| Crystal | Space group | System | Method | Remark | Result |
|---|---|---|---|---|---|
| Sc2V2C3 | C2/m | (31-1) surface | r2SCAN+rVV10 | - | surface energy γ 1.9 J/m2 |
| B1 Ru1 Ta1 | #51 | (211) face | r2SCAN+rVV10 | - | surface energy γ 3.5 J/m2 |
| Ir1 V5 | #65 | - | r2SCAN | - | calculated bandgap 0.0 eV |
| I1 Pr1 Te1 | #59 | C_{i} | r2SCAN+rVV10, against HSE06's band edges | 4f levels left out | donor energy level below the bottom of the conduction band 1.65 eV |